Q: What does hybrid DFT (HSE06) give for Ga₄Al₃N₃Sb₄ (R3m)?
A: The calculated energy band gap is 0.0 eV.

Q: What does hybrid DFT (HSE06) give for AgAl3 (Pmmn)?
A: The density of states within about 0.2 eV of the Fermi energy is 0.254 states/eV per atom.

Task: estimate the DFT (PBEsol) result for SrCoF₆ (R3̄m) (remark: doubtful).
Answer: ΔE_f -2.6 eV/atom

Task: estimate the SevenNet-0 (machine-learned potential) result for Zr₃Pb (Cmcm) (remark: doubtful).
Answer: volume 23 Å³ per atom

Q: What does DFT (r2SCAN) give for CoCu₃ (R3̄m) (remark: without LO-TO splitting)?
A: The highest-frequency Γ mode without LO–TO splitting is 269 cm^-1.

Q: What does DFT (PBEsol) give for CdGaAsS (R3m)?
A: The calculated energy band gap is 0.5 eV.

Q: What does DFT (r2SCAN) give for AlO (Imm2)?
A: The highest zone-center phonon frequency of the computed cell is 732.0 cm^-1.

Q: What does DFT (PBEsol) give for MgHg2Zn3S6 (P3m1)?
A: The ΔE_f is -0.7 eV/atom.